Simulation summary

| Formula | Space group | Method | Largest ωLO among the polar modes [cm⁻¹] |
|---|---|---|---|
| MnF3 | C2/c | r²SCAN+U and HSE06 | 718 |